{"formula": "Ta(110) surface, no adsorbates or surface termination groups", "case": "reaction Et* → CH2=CH2* + H* (ligand's decomposition on a metal; following C2H6 → Et* + H), in-plane supercell area 1.23 nm²", "xc": "transition-state theory on rev-vdW-DF2//r2SCAN+rVV10", "log10 of the rate constant in s⁻¹ at 100 °C": 10.6, "log10 of the rate constant in s⁻¹ at 200 °C": 11.1, "log10 of the rate constant in s⁻¹ at 300 °C": 11.5, "log10 of the rate constant in s⁻¹ at 400 °C": 11.8}